Calculated properties

According to r2SCAN, NdPtGa (space group Pnma) has a N(E_F) of 0.54 per eV per atom.